Calculated properties

According to mBEEF, Cs₄RbCuO₂Se in P4/mmm (remark: doubtful) has a hole effective mass (harmonic mean over directions) of 2.488 mₑ. At the SOGGA11 level, CsNa₂SbSe₄ in I4̄2m shows a hole effective mass (harmonic mean over directions) of 2.936 mₑ. At the TASK level, NaAgHgSiTe₄ in I4̄ (remark: doubtful) shows a hole effective mass (harmonic mean over directions) of 0.496 mₑ. At the GLLB-SC level, SnSi5C6 in Pmm2 shows a hole effective mass (harmonic mean over directions) of 0.681 mₑ. According to PBEsol, Al₂S₂Te in I4₁md has a hole effective mass (harmonic mean over directions) of 1.722 mₑ, an isotropic shear modulus μ (Hill approximation) of 20.11 GPa, an isotropic Young's modulus in the Voigt–Reuss–Hill (VRH) scheme of 48.65 GPa, an elastic stiffness c11 of 60.46 GPa, an elastic stiffness c12 of 9.20 GPa and an elastic stiffness c13 of 14.95 GPa. According to r²SCAN, BaSnSb₂O₈ in P3̄m1 (remark: doubtful) has a hole effective mass (harmonic mean over directions) of 2.123 mₑ. According to rVV10, InGaS₂Se in Cmc2₁ has a hole effective mass (harmonic mean over directions) of 0.734 mₑ, an isotropic shear modulus μ (Hill approximation) of 18.77 GPa, an isotropic Young's modulus in the Voigt–Reuss–Hill (VRH) scheme of 48.36 GPa and a Poisson's ratio from the Hill-averaged bulk and shear moduli of 0.288. At the r²SCAN level, HgGeO3 in R-3c shows a hole effective mass (harmonic mean over directions) of 1.984 mₑ and a highest Γ-point phonon frequency of the simulation cell of 719.0 cm^-1.